Calculated properties

| Compound | Space group | Theory | Result |
|---|---|---|---|
| Ba3MnMo2O9 (barium manganese molybdenum oxide) | C2 | r2SCAN+U | shear modulus 70.5 GPa; E-modulus 179 GPa; Poisson coefficient 0.27; crystal density 6.43 g/cc; hydrostatic bulk modulus 132 GPa; universal anisotropy index A^U 0.06 |
| intermetallic CaCo2Zn | R3m | r2SCAN meta-GGA | plasma frequency ω_p 4.15 eV; root-mean-square Fermi velocity 4.94 ×10⁵ m/s; ρλ 16.1 ×10⁻¹⁶ Ω m²; ħω_p,min 2.45 eV; largest principal value of ω_p 4.78 eV; resistivity scaling figure of merit ρλ for the best axis 12.3 ×10⁻¹⁶ Ω m² |
| intermetallic MnFe8 | I4/mmm | r2SCAN+SOC | spin magnetization μ₀M 1.84 T |
| Ca2AlVO6 (calcium aluminum vanadium oxide) | C2/m | r2SCAN meta-GGA | Ca-site V_zz -1.67 ×10²¹ V/m²; Ca-site field-gradient asymmetry parameter 0.43; magnitude of the Ca quadrupole coupling constant 1.65 MHz; highest zero-field quadrupole resonance frequency of the Ca nuclei 0.347 MHz; Al-site V_zz 0.131 ×10²¹ V/m²; Al-site field-gradient asymmetry parameter 0.27 |